## tetragonal HgAg₂GeS₄ [I4̄2m, No. 121], biaxially strained by -1% in the (001) plane
DSH results
computed VBM–CBM gap: 1.65 eV

## MoZn2Al [P4/mmm], +4.5% shear strain between [100] and [001]
HISS results
minimum optical phonon frequency ω_min at the Γ point (imaginary modes negative): 173.2 cm^-1

## hexagonal PbTaSe₂ [P6̄m2, No. 187]
PET-MAD-S 1.6 (machine-learned potential) results
maximum phonon frequency at Γ (simulation cell): 253.6 cm^-1

## MgSn [P-6m2]
PBEsol+D3(BJ) results
remark: doubtful
avg. Fermi velocity v_F: 12.69 10⁵ m/s